DFT results

We ran HISS on an O vacancy near the interface of amorphous SiO2 on amorphous InGaZnO4 (model 2) (1.3 Å into the amorphous InGaZnO4 from interface 2) (remark: one site in one model; shallow levels aren't counted; a lower structure may be missing) and found that its stable charge state at the a-InGaZnO4 VBM is 2 e and its stable charge state at the CBM of amorphous InGaZnO4 is 0.00 e.

We ran TASK on an O vacancy near the interface of amorphous Al2O3 on amorphous InGaZnO4 (0.7 Å into the amorphous InGaZnO4 from interface 2, at a site bonded to 1 Al + 1 Ga + 1 In) (remark: one site in one model; shallow levels aren't counted; a lower structure may be missing) and found that its stable charge state at the a-InGaZnO4 VBM is 2 e and its stable charge state at the CBM of amorphous InGaZnO4 is 0.00 e.